Simulation summary

Crystal & Space group & Case & Functional & Remark & Result \\
\hline
Cu8TiSi3S12 & P1, no. 1 & - & B3LYP & - & density ρ 3.72 g/cm^3; energy relative to competing phases 10 meV atom⁻¹ \\
MgBe2Te3(100) & Cmc2_1, no. 36 & against: water & band alignment in G0W0 (on r²SCAN's bands) & - & E_vac − E_VBM at the G0W0 level 6.66 eV; E_vac − E_CBM (G_0W_0) 2.88 eV; conduction-band margin for H₂ generation at pH 7 from one-shot GW 1.14 eV; depth of the G₀W₀ valence band maximum below the water oxidation level at pH 7 1.40 eV; lower of the G0W0 driving forces for HER and OER on the most stable facet at pH 7 1.14 eV \\
YZrRu2(111) & P4/mmm, no. 123 & - & r²SCAN+rVV10 & - & surface energy σ 2.4 J m-2 \\
Pt5Au4 & P-3m1, no. 164 & - & r²SCAN+rVV10 & the magnetic order is undecided & largest atomic magnetic moment 0.34 μB; μ_0M 0.10 T; Fermi-level spin polarization magnitude 18 %; energy advantage of parallel spin alignment over the best alternative arrangement 1 meV per magnetic atom \\
Sc5Zr5Ga6(100) & Amm2, no. 38 & - & r2SCAN & - & surface energy σ 1.6 J m-2 \\
Ca5TiSn4(BO3)10 & P-1 & - & r2SCAN & - & bulk modulus B_0 129 GPa \\
Li2BaPt3 & P6/mmm, no. 191 & - & r2SCAN & - & bulk modulus B_0 94 GPa \\
Pd15P2 & R-3, no. 148 & - & r²SCAN+rVV10 & - & net magnetization 0.0 Bohr magnetons per atom \\
potassium pentaselenide (K2Se5) & P2_12_12_1, no. 19 & - & r²SCAN+rVV10 & - & volume per atom 29 Å3/atom \\
HoMnO4 & I4_1/amd, no. 141 & - & r²SCAN+rVV10 & - & volume per atom 13 Å3/atom \\
RuBe2Zn & P4/mmm & (001) surface & r2SCAN & - & surface energy σ 2.2 J m-2 \\
W3B2 & P4/mbm, no. 127 & - & RPBE & −0.83 eV on another face & RPBE adsorption energy of H -0.57 eV \\
Bi2P4O13 & C2/c, no. 15 & - & DD-r²SCANH with spin-orbit coupling & - & excess of the smallest direct bandgap over the fundamental bandgap at the DD-r2SCANH level 0.00 eV \\
BiSc6Se5 & C2/m, no. 12 & - & r²SCAN+rVV10 & - & shear modulus of elasticity 45 GPa; Young's modulus 115 GPa \\
LaAuTe2 & Pbcm, no. 57 & - & r2SCAN & - & shear modulus of elasticity 19 GPa; Young's modulus 51 GPa \\
Ca3SnSe4 & P4/mmm & - & HSE06 & - & valence band complexity factor N_v*K* from HSE06 13.9; smallest principal hole effective mass (HSE06) 0.07 m₀; minimum vertical separation between the two highest valence bands near the VBM (HSE06) 2.49 eV; assured HSE06 complexity factor for holes 13.9; assured hole density-of-states effective mass (HSE06) 0.60 m₀ \\
Tl2AsSe & P4/mmm, no. 123 & - & r2SCAN & - & bulk modulus B_0 53 GPa \\
HgInGaS4 & I-4 & (102) surface & r²SCAN+rVV10 & - & surface energy σ 0.6 J m-2 \\
ZnAlAsS & R3m & - & r2SCAN & - & computed E_g 0.0 eV \\
ZnPd3P16F48 & F-43m, no. 216 & - & r²SCAN+rVV10 & - & ΔE_f -2.4 eV per atom \\
LaRuGa2 & Pnma, no. 62 & - & r²SCAN+rVV10 & - & ΔE_f -0.6 eV per atom \\
Sr2MnSbO6 & I4/m, no. 87 & - & HSE06 (on a learned potential's structures, which DFT didn't relax again where its forces were small, with any size correction from that potential's own relaxations, and in HSE06's lattice) & here with no correction for the supercell's size & O vacancy migration barrier for 3D diffusion (HSE06) 1.16 eV \\
BaPb(BO3)2 & R-3, no. 148 & - & r²SCAN+rVV10 & - & density ρ 5.66 g/cm^3; energy relative to competing phases 9 meV atom⁻¹; cohesive energy 5.87 eV per atom \\
Sr2NiMoO6 & I4/m & (112) surface & r²SCAN+U & - & surface energy σ 1.2 J m-2 \\